Simulation summary

hexagonal GaN, platinum atom occupying a gallium lattice site, charge +2, spin 1/2, about Cs symmetry, nucleus: N with 1 Pt at 1.96 Å and 3 Ga at 2.01 to 2.03 Å, 1.96 Å from the atom with the most spin | HSE06 | ¹⁴N isotropic hyperfine coupling constant 2.05 MHz | dipolar hyperfine coupling T of ¹⁴N (A∥ = A_iso + 2T) 3.61 MHz | ¹⁴N nuclear quadrupole coupling constant 4.57 MHz | asymmetry of the EFG tensor 0.03 | integrated spin magnetization in the atom's Voronoi volume 0.061 electrons | integrated s spin density inside the atomic PAW sphere 0.001 electrons
HCHO* → HCO* + H* on Mo(110) already carrying 3.6 × 10¹⁴ PF₃/cm², supercell area of 1.12 nm² | harmonic transition-state theory on rev-vdW-DF2 (remark: this method missed its lab check on clean surfaces' barriers) | log10 of the rate constant of the forward reaction in s⁻¹ at 200 °C 9.9 | log10 of the rate constant of the forward reaction in s⁻¹ at 300 °C 10.5 | log10 of the rate constant of the forward reaction in s⁻¹ at 400 °C 10.9 | log10 of the reverse rate coefficient in s⁻¹ per surface site at 300 °C, for unit coverages of the reacting species 5.9
a-In-Sb-O (In:Sb = 5:1) containing an H_i defect, Fermi level at the conduction band minimum (CBM), statistics over 12 possible electron trap sites | DD-PBE0 (remark: a learned potential made the glass; not checked against measurements) | fraction of sites where charge state +1 has the lowest formation energy 100 %
N₂H₄ on CH₂CHCH₂/Ir(111) at a precoverage of 2.9 CH₂CHCH₂/nm², supercell area of 1.03 nm² | rev-vdW-DF2 (remark: this method missed its lab check on clean surfaces) | adsorbate binding energy (negative = attractive) -1.15 eV | adsorption energy difference from the bare surface (positive if weaker) 0.58 eV
one He atom on free-standing monolayer 1H-MoS2 with a vacancy of one Mo and three of its S neighbours (cut from the upper face), in its physisorption well on the upper side | r²SCAN+rVV10 (remark: the defect has reconstructed, with an atom moved to another site) | guest z-position relative to the sheet's mid-plane, positive upward 3.40 Å | lateral distance from the defect center 1.83 Å | Bader charge on He -0.01 e | shortest distance between the guest He and the Mo atoms of the sheet 4.03 Å | shortest distance between the guest He and the S atoms of the sheet 3.66 Å | maximal single-atom displacement in the host sheet 0.01 Å
rhombohedral perovskite LaAlO₃, vanadium atom occupying an aluminum lattice site, charge state +2 | r²SCAN | ⟨q_Bader⟩ over 6 O atoms at 1.9 Å from the defect centre -1.32 e | ⟨q_Bader⟩ over 8 La atoms at 3.4 Å from the defect centre 2.16 e | ⟨q_Bader⟩ over 2 Al atoms at 3.8 Å from the defect centre 2.52 e
hydroxylated m-HfO₂(001) with 7.6 bridging OH/nm², band of the Mo-O stretch of O bonded to Hf and Mo (one mode per cell) at the reacting site after the step O-H* + MoO2Cl2 → O-MoO2Cl* + HCl, 1.1 nm² surface cell | rev-vdW-DF2 (remark: not checked against measurements; the product may have lower forms) | surface-normal component of the infrared intensity per cell 18 km/mol
pristine ruthenium (0001) substrate, C atom (bonded to O and Co, and to 2 Ru of the surface) of intact adsorbed Co(CO)3(NO), 0.99 nm⁻² coverage | RPBE ΔSCF on r²SCAN+rVV10 geometries (remark: its lab check passed, but had no case like this; partly dissociated, with a bond stretched by over 18%) | BE(C 1s) relative to the Fermi edge with single-line experimental calibration 285.37 eV
Ru₂Al₃ (space group I4/mmm, #139), beryllium diffusion by exchange with a vacancy, on the Al sublattice, in a pair with one Al vacancy | RPBE on r²SCAN geometries (remark: the same calculation in r2SCAN missed its lab check) | Q at fixed vacancy concentration 0.88 eV
amorphous InZnO_x (In/Zn = 1/5), Zn atom (bonded to 4 O; to 5 O without the defect; 2.34 Å from the defect) at an O vacancy holding one H (charge +1; as H on metal; the missing O was bonded to 2 In and 2 Zn; nearest metals Zn at 2.0 Å, In at 2.2 Å, Zn at 2.3 Å, In at 2.4 Å and In at 2.8 Å) | r²SCAN (remark: not checked against measurements; a learned potential made the glass; without the cell's charged background, about 0.2 eV higher per unit of positive charge; with the core hole its sign may differ) | Zn 1s binding energy shift without final-state effects, relative to the Zn average in the defect-free film 0.00 eV | change in the atom's initial-state Zn 1s binding energy on introducing the defect 0.47 eV
amorphous GaZnO_x (Ga/Zn = 1/5), Zn atom (bonded to 4 O at 1.90 to 2.07 Å), pristine, quenched model 7 | r²SCAN (remark: such values missed their lab check; a learned potential made the glass) | ⁶⁷Zn quadrupolar coupling constant C_Q 23.4 MHz | asymmetry ηQ of the quadrupole coupling tensor 0.89
amorphous In-Ga oxide (In:Ga = 3:1), O atom (bonded to 2 In and 1 Ga; 2.98 Å from the defect) at an O vacancy holding one H (charge +1; as H on metal; the missing O was bonded to 3 In and 1 Ga; nearest metals In at 2.1 Å, In at 2.1 Å, Ga at 2.4 Å, In at 2.6 Å and In at 3.6 Å) | HSE06 on r²SCAN geometries (remark: such values missed their lab check; a learned potential made the glass) | C_Q(¹⁷O) 6.17 MHz
gaseous SeH(NEt2), name: (diethylamido)hydridoselenium | G0W0@ωB97X-D3(BJ)//ωB97X-D3(BJ) | binding energy of occupied level 13 counted down from the HOMO, degenerate levels counted once 19.1 eV
Ga on Hf's site near the interface of amorphous HfO2 on amorphous InGaZn4O7, 2.1 Å into the amorphous HfO2 from interface 2, at a site bonded to 8 O | TASK (remark: one site in one model; a metastable level in HSE06; the glass itself may hold the carrier; the same calculation in HSE06 missed its lab check) | (0/-1) charge transition level above the a-InGaZn₄O₇ VBM 0.67 eV
chlorine-terminated silicon (100) in the 2×1 reconstruction (one Cl at each end of every dimer), one impact of a neutral 75 eV Ar atom, impinging along the normal 0.1 Å from the top atom (Cl), path 0.10 Å from Cl raised 1.9 Å above the top and 0.67 Å from Si at the top, 0 K substrate | PBEsol on r²SCAN geometries (remark: not checked against measurements; the slab is thin for this impact; not converged with the k-mesh; a longer run might end differently; one trajectory, not a mean) | residual energy change ΔE (relaxed slab and departed species at rest minus unperturbed slab and free projectile) 14.61 eV
amorphous In-Ga-Zn-O (In:Ga:Zn = 1:1:2), In atom (neighbours O at 2.10, 2.11, 2.12, 2.14 and 2.36 Å; nearest metal Ga at 3.22 Å; 4.22 Å from the defect) at an O vacancy with one H 3.6 Å away (charge 0; as H on metal; the missing O was bonded to 1 In, 1 Ga and 2 Zn; the metals nearest to the vacant site are In at 2.0 Å, In at 2.0 Å, Zn at 2.1 Å, Ga at 2.6 Å and Zn at 3.3 Å) | r²SCAN (remark: a learned potential made the glass; it may ionize in a larger cell; this form is never the stable one in HSE06) | local s spin magnetization inside the PAW sphere 0.006 electrons | on-site p spin magnetisation within the PAW radius 0.002 electrons | d-projected spin population within the atomic PAW sphere 0.000 electrons